Computed values

Q: What does ωB97M-V/SMD//B3LYP-D4 give for SiHF2-H in water (before the bond indicated by the dash is attacked)?
A: The Si-H Wiberg bond order (bond to the leaving group) is 0.89, the IAO charge on the central Si atom is 1.54 e, the IAO atomic charge on the departing H atom is -0.19 e, the highest occupied MO energy is -12.052 eV and the LUMO energy level (E_LUMO, potentially a diffuse state) is 1.120 eV.

Q: What does r²SCAN+rVV10 give for a surface Ti atom (bonded to 12 Ti; 2.2 Å below the surface's top heavy atom; one of 16 alike) of bare Ti(0001)?
A: The shortest Ti-Ti bond distance is 2.77 Å and the maximum Ti–Ti bond length is 2.99 Å.

Task: estimate the transition-state theory on r²SCAN-D4//PBE0-D3(BJ) result for the gas-phase reaction Sn(NHMe)4 → SnH(NHMe)3 + HN=CH2 (remark: not checked against measurements).
Answer: log10 of the high-pressure-limit rate constant in s⁻¹ at 200 °C -10.2, log10 of the high-pressure-limit rate constant in s⁻¹ at 300 °C -6.1 and log10 of the high-pressure-limit rate constant in s⁻¹ at 400 °C -3.2

Q: What does rev-vdW-DF2//r²SCAN+rVV10 give for the removal of one surface atom as Rh(g) on Rh(100) slab, initially bare, with O surface coverage of 0.9 atoms per square nanometre (1.15 nm² surface cell) (remark: not checked against measurements; an upper bound)?
A: The removal energy at the easiest site found, with any ligands taken from the surface is 6.55 eV.

Task: estimate the HSE06 (partly with r²SCAN force constants) + T-matrix and Boltzmann transport result for an I substitutional on P in cubic InP (F-43m) (charge state +2, free-carrier scattering neglected) (remark: the same calculation in r2SCAN missed its lab check on dopants that give free carriers; the defect's scattering is probably a little low).
Answer: phononic thermal conductivity at 300 K with 1 × 10¹⁷ defects per cubic centimeter 70.6 W/mK, lattice thermal conductivity at 300 K for a defect concentration of 1 × 10¹⁸ cm⁻³ 62.9 W/mK, phonon contribution to the thermal conductivity at 300 K with 1 × 10¹⁹ defects per cm³ 40.9 W/mK, lattice thermal conductivity at 300 K for a defect concentration of 1 × 10²⁰ cm⁻³ 19.9 W/mK and lattice thermal conductivity κL (300 K, 1e21 defects/cm³) 8.68 W/mK

Q: What does harmonic transition-state theory on RPBE//rev-vdW-DF2 give for the elementary step AlH3(N(CH3)3)* → AlH2(N(CH3)3)* + H* over the Al/Co-terminated CoAl(110) slab (remark: it probably has a faster way to split)?
A: The log10(k1/s⁻¹), forward step, T = 200 °C is 13.0, the log10(k1/s⁻¹), forward step, T = 300 °C is 13.1, the log10(k1/s⁻¹), forward step, T = 400 °C is 13.1, the 300 °C reverse rate constant per site at unit coverages, log10(k/s⁻¹) is 11.5 and the log₁₀ of the surface reaction probability per collision from the gas phase at 300 °C is 0.0.

Task: estimate the optB88-vdW//rev-vdW-DF2 result for the reaction TiBr4* + Si* → TiBr3* + SiBr* on Si-terminated TiSi(210) (axes b < c < a) (remark: this method puts whole depositions too far uphill).
Answer: energy change of the surface reaction, each species adsorbed on its own -0.05 eV

Task: estimate the r2SCAN result for a regular Si-Si bond near the interface of SiO2 on relaxed Si0.25Ge0.75(001) (0.7 Å into the Si0.25Ge0.75 from interface 2, total charge 0, reaction: Si-Si + H2 → Si-H + H-Si) (remark: one path at one site in one model; a route with other bond changes is lower; not checked against measurements).
Answer: forward energy barrier 1.57 eV and activation energy of the reverse reaction 1.96 eV

Task: estimate the ωB97M-V//ωB97X-D3(BJ) result for the formation of the AsO⁺/OH⁻ ion pair in electron collisions with free AsO(OH) molecules (remark: not checked against measurements).
Answer: thermodynamic threshold energy at 0 K 10.56 eV

Task: estimate the r2SCAN result for an O atom (bonded to 2 In and 1 Ga at 1.85 to 2.12 Å) in amorphous 3:2:1 indium-gallium-zinc oxide (quenched, defect-free, sample ID 1) (remark: such values missed their lab check; a learned potential made the glass).
Answer: C_Q (e²qQ/h) of ¹⁷O 5.25 MHz and electric field gradient asymmetry parameter 0.23

Q: What does RPBE + defect scattering theory give for Cl on Si's site in RuSi (Pm-3m) (remark: not checked against measurements; may not be converged with the cell's size)?
A: The Δρ0/c in the dilute limit is 18.9 μΩ cm per at.%.

Q: What does r²SCAN+rVV10//rev-vdW-DF2 give for chain-C6 adsorbed on Al/Rh-terminated RhAl(110) (chain-C6: a chain of bare carbon atoms) (remark: the same calculation in rev-vdW-DF2 missed its lab check)?
A: The formation energy w.r.t. CH4(g) + H2(g) is 12.48 eV.

Q: What does LAK on r²SCAN geometries give for InP (F-43m) with S on 6.25% of the P sites (1.2×10²¹ cm⁻³) (periodic array of neutral dopants, at the undoped r2SCAN+rVV10 lattice, no spin-orbit coupling) (remark: the same calculation in HSE06 missed its lab check)?
A: The calculated ΔEg (undoped host, same electron density, jellium background) is -0.007 eV.

Task: estimate the PBE0-D3(BJ) result for the gas-phase reaction TaO(OiPr)3 → Ta(O)H(OiPr)2 + Me2CO (remark: not checked against measurements; the saddle lies below the separated products).
Answer: one-step activation enthalpy at 298 K 186.2 kJ mol⁻¹ and entropy change from reactants to transition state at 298 K and 1 bar, one step 11 J/(mol K)

Task: estimate the r²SCAN+rVV10 result for P21/c-phase ZrO2 with 12.5% Ge on cation sites, the dopants filling adjacent cation planes in turn, with the plane normal along the polar phase's b axis (unstrained Zr28Ge4O64 supercell) (remark: the monoclinic phase is strongly distorted).
Answer: average Bader charge of Ge 2.52 e, average Bader charge of Zr 2.69 e and average Bader charge of O -1.33 e

Q: What does HSE06-D3(BJ)//r²SCAN+rVV10 give for the reaction H2S(g) → SH* + H* (dissociative adsorption) at the two atoms of one dimer (bare Ge and bare Ge) on otherwise H-covered Ge(001) with a (2×1) reconstruction (2.56 nm² surface cell) (remark: not checked against measurements)?
A: The E_ads of the unreacted molecule (negative = bound) is -0.72 eV and the E(product) − E(separated reactants) is -1.90 eV.

Task: estimate the PBE0-D3(BJ) on r²SCAN+rVV10 geometries result for the reaction Si-C + NH3 → Si-NH2 + H-C of one molecule with one Si-C bond in non-crystalline SiCN hydrogenated to 21 at.% H (cell formula Si46N32C26H28) (representative scissile bond of 1.88 Å, attacked Si center bearing 2 N and 2 C, departing C bearing 1 H and 3 Si, angled 109°, 114° and 116° from that bond) (remark: not checked against measurements; the glass is a bond-switching model; this glass's gap and easiest reactions may be those of defects).
Answer: energy of the pre-reaction complex relative to the gas-phase molecule and the bare glass -0.62 eV

Q: What does r2SCAN give for a P substitutional on Si in orthorhombic NiSi (Pnma)?
A: The relaxation volume in a 192-site supercell is 0.1 Å³, the minimum interatomic distance between the defect atom and Ni is 2.20 Å and the net atomic charge of the P defect atom from Bader analysis is -0.34 e.

Task: estimate the transition-state theory on ωB97M-V//r²SCAN+rVV10 result for the reaction GaCl3(g) + H* → GaCl2* + HCl(g) (exchange with a surface group; the two bonds swap partners) at a surface Si atom on H-covered Si(110) (1.25 nm² cell) (remark: not checked against measurements; a higher saddle may lie on the way; other bonds change too).
Answer: log10 of the gas-surface reaction rate in s⁻¹ per free site at a reactant gas pressure of 1 Torr and 400 °C -7.1, log10 of the gas-surface reaction rate in s⁻¹ per free site at a reactant gas pressure of 1 Torr and 600 °C -4.9, log10 of the gas-surface reaction rate in s⁻¹ per free site at a reactant gas pressure of 1 Torr and 800 °C -3.5, log10 of the gas-surface reaction rate in s⁻¹ per free site at a reactant gas pressure of 1 Torr and 1000 °C -2.5, base-10 logarithm of the rate constant (s⁻¹) at 400 °C, with the adsorbed state as the initial state 0.2 and base-10 logarithm of the rate constant (s⁻¹) at 600 °C, with the adsorbed state as the initial state 3.2

Task: estimate the r²SCAN-D4//ωB97X-D3(BJ) result for gaseous [ZnBr2]2 (name: zinc dibromide dimer) (remark: this method's mean absolute error is over its lab check's limit).
Answer: ionization energy without geometry relaxation 9.50 eV

Task: estimate the scalar-relativistic r²SCAN result for the Ar + Mn system (two neutral atoms in free space) (lowest state found, V(r)/(Z_1Z_2e²/4πε_0r)) (remark: not checked against measurements).
Answer: φ(r = 1.8 Å) 0.00102, φ(r = 2 Å) 0.000585, φ(r = 2.2 Å) 0.000367, φ(r = 2.4 Å) 0.000247, φ(r = 2.6 Å) 0.000173 and φ(r = 2.8 Å) 0.000122

Q: What does TASK give for interstitial-type H defect near the boundary of non-crystalline HfO2 on non-crystalline Al2O3 (within amorphous Al2O3, 1.9 Å off interface 2, attached to 1 O in charge state q = +1, to 2 Hf in charge state q = -1) (remark: one site in one model; a metastable level in HSE06; the H stays a proton, with its electrons on the stack's own atoms; the same calculation in HSE06 missed its lab check)?
A: The (+1/0) charge transition level above the a-HfO2 VBM is 3.95 eV.

Task: estimate the r²SCAN on r²SCAN+rVV10 geometries result for a surface Zr atom (bonded to 6 N; 2.3 Å below the surface's top heavy atom; one of 13 alike) of bare ZrN(100).
Answer: Zr Bader charge (ground state) 1.90 e and Q_Bader of Zr (final state, incl. core-hole charge) 1.51 e

Task: estimate the B2GP-PLYP-D3(BJ)//ωB97X-D3(BJ) result for the gas-phase ion-pair formation e⁻ + TaCl5(py) → TaCl4(py)⁺ + Cl⁻ + e⁻ (py: pyridine) (remark: not checked against measurements).
Answer: thermodynamic threshold energy at 0 K 6.63 eV